Calculated properties

the RPA on parting layers (on PBEsol's orbitals, with r²SCAN+rVV10's spacing and relaxation) predicts that Tl2TiTeO6 (R3, #146) has an E_exf (RPA) of 9.5 meV/Å².